hexagonal MoC (molybdenum monocarbide) in P-6m2, #187, vacancy-assisted gold migration, on C's site, paired with a vacancy of C / r2SCAN / gold Bader net charge in the minimum-energy state -0.64 e / local magnetic moment on Au in the most stable configuration 0 μ_B / relaxation volume in the lowest-energy state 14.3 Å3 / closest Au-Mo contact in the lowest-energy structure 2.42 Å / closest Au-C contact in the lowest-energy structure 2.43 Å